Calculations on VTc6Ge (space group P-6m2) with r²SCAN (remark: the magnetic order is undecided) yield a maximum magnetic moment on an individual atom of 0.29 μB, a saturation magnetisation μ_0M_s of 0.04 T, an absolute value of the spin polarization at E_F of 1 % and an energy of the lowest non-ferromagnetic order relative to the ferromagnetic state of -3 meV per magnetic atom.
With r²SCAN, we obtain for BeAs2O6 (space group P42/mnm) a density of 5.53 g/cm³, a decomposition energy (negative if stable) of 81 meV/atom and an E_coh of 4.50 eV atom⁻¹.
With a learned potential, on a structure that the potential relaxed and DFT didn't, we obtain for LiMo2N3 (space group R-3m) a MLIP-relaxed volume (no DFT relaxation) of 9.41 A^3/atom, a MLIP formation energy (MLIP-relaxed structure, no DFT relaxation) of -0.578 eV atom⁻¹ and a machine-learned force field energy above the hull of competing phases (MLFF-optimised geometry, not optimised by DFT) of -38 meV/atom.
Calculations on Ti2PoO6 (space group C2/c) with HSE06, of the electrons alone, at long wavelengths yield a birefringence δ of 0.122 and a refractive index of 2.415.